hexagonal ScPdSi (P-62m, no. 189) by MACE-MPA-0 (machine-learned potential) => average volume per atom 16.6 Å³/atom
monoclinic MgTa2S6 (C2/m, no. 12) by MACE-MPA-0 (machine-learned potential) => average volume per atom 26.7 Å³/atom
trigonal HfSi2C3 (P3m1, no. 156) by DFT (PBEsol) => average volume per atom 12.0 Å³/atom
tetragonal HfAlC2 (P4/mmm, no. 123) by PET-OMAD-S (machine-learned potential) => average volume per atom 11.3 Å³/atom